First-principles data

HfZrTi2S8 (Cmm2), -1% biaxial strain in the (001) plane / GFN1-xTB (tight binding) (remark: doubtful: the gap is so narrow that the bands may be inverted) / m<sub>h</sub>* (harmonic average over directions) 0.284 m0
AlC<sub>4</sub>SiTi<sub>6</sub> (P-6m2), +3% biaxial strain in the (0001) plane / PBEsol / calculated energy band gap 0.00 eV
BiF<sub>6</sub>NaRb<sub>2</sub> (P4/mmm), on the lattice of Cs2NaBiF6 / PBEsol / calculated energy band gap 3.23 eV
HgMgO<sub>4</sub>Pd<sub>2</sub> (C2/m) / LDA / density of states N(E) averaged over approximately E<sub>F</sub> ± 0.2 eV 0.586 states/eV per atom
Ru<sub>9</sub>Ta<sub>2</sub>W (P4/mmm) / SevenNet-0 (machine-learned potential) / V/N 14.9 Å³ per atom
GeBi2Te4, sheet / LDA (remark: doubtful) / CBM depth below vacuum 5.01 eV
AgIn (P-6m2), -2% biaxial strain in the (11-20) plane / PBEsol / strain along the (11-20) plane normal 3.038 %
O<sub>4</sub>Sn<sub>3</sub>Zn (P4mm), at 1 GPa / LDA / calculated energy band gap 0.95 eV